Calculated properties

WSi2 (I4/mmm), V_W–B complex, B with 4 Si and 3 W neighbors by PBEsol on rescaled r2SCAN geometries (remark: not checked against measurements) -> binding energy of interstitial B to the vacancy (positive if they attract, without zero-point energy) 0.80 eV, binding energy of interstitial B to the vacancy (positive if they attract, with zero-point energy from r2SCAN) 0.79 eV
Ni3Si (Pm-3m), B trapped at a vacancy of Si, B next to 12 Ni by PBEsol on rescaled r2SCAN geometries (remark: not checked against measurements) -> binding energy of interstitial B to the vacancy (positive if they attract, without zero-point energy) 2.31 eV, binding energy of interstitial B to the vacancy (positive if they attract, with zero-point energy from r2SCAN) 2.42 eV
Co (P63/mmc), B bound to a monovacancy, FM, B coordinated by 12 Co by RPBE (remark: not checked against measurements) -> binding energy of interstitial B to the vacancy (positive if they attract, without zero-point energy) 1.39 eV, binding energy of interstitial B to the vacancy (positive if they attract, with zero-point energy) 1.49 eV
Al (Fm-3m), B bound to a monovacancy, B coordinated by 5 Al by DFT-r2SCAN (remark: not checked against measurements) -> binding energy of interstitial B to the vacancy (positive if they attract, without zero-point energy) 0.19 eV, binding energy of interstitial B to the vacancy (positive if they attract, with zero-point energy) 0.20 eV
CuAl2 (I4/mcm), B trapped at a vacancy of Cu, B next to 2 Cu and 8 Al by PBEsol on rescaled r2SCAN geometries (remark: not checked against measurements) -> binding energy of interstitial B to the vacancy (positive if they attract, without zero-point energy) 0.71 eV, binding energy of interstitial B to the vacancy (positive if they attract, with zero-point energy from r2SCAN) 0.76 eV
TiSi2 (Fddd), V_Ti–B complex, B with 4 Si and 2 Ti neighbors by RPBE on rescaled r2SCAN geometries (remark: not checked against measurements) -> binding energy of interstitial B to the vacancy (positive if they attract, without zero-point energy) 0.29 eV, binding energy of interstitial B to the vacancy (positive if they attract, with zero-point energy from r2SCAN) 0.29 eV
Ti (P63/mmc), B bound to a monovacancy, B coordinated by 12 Ti by RPBE on rescaled r2SCAN geometries (remark: not checked against measurements) -> binding energy of interstitial B to the vacancy (positive if they attract, without zero-point energy) 0.80 eV, binding energy of interstitial B to the vacancy (positive if they attract, with zero-point energy from r2SCAN) 0.87 eV
RhAl (Pm-3m), B trapped at a vacancy of Al, B next to 4 Rh and 1 Al by RPBE on rescaled r2SCAN geometries (remark: not checked against measurements) -> binding energy of interstitial B to the vacancy (positive if they attract, without zero-point energy) 2.42 eV, binding energy of interstitial B to the vacancy (positive if they attract, with zero-point energy from r2SCAN) 2.47 eV
NiSi (Pnma), V_Si–B complex, B with 6 Ni and 2 Si neighbors by DFT-r2SCAN (remark: not checked against measurements) -> binding energy of interstitial B to the vacancy (positive if they attract, without zero-point energy) 2.45 eV, binding energy of interstitial B to the vacancy (positive if they attract, with zero-point energy) 2.47 eV